Formula; Symmetry; Case; Method; Strain energy per atom [meV/atom]; avg. in-plane stress (+ = tension) [GPa]
TaWSe4; C2/m; -1.5% biaxial strain in the (100) plane; optB88-vdW; 6.459; -3.158